r2SCAN+rVV10 run on InNa2Cl5 (Cmcm) finished: electron effective mass along a = 0.58 m0, electron effective mass along [001] = 0.60 m0, conduction-band effective mass along b = 0.98 m0
r2SCAN+rVV10 run on AuAgH2F8 (C2/m) finished: electron effective mass along [001] = 1.1 m0, conduction-band effective mass along b = 3.0 m0
r2SCAN+U run on GaPdNiF6 (C2/c) finished: m_e* (20° from [101]) = 2.3 m0
r²SCAN run on cesium aluminum molybdate (P-3m1) finished: electron effective mass in the ab plane = 5.3 m0, electron effective mass along [001] = 4.8 m0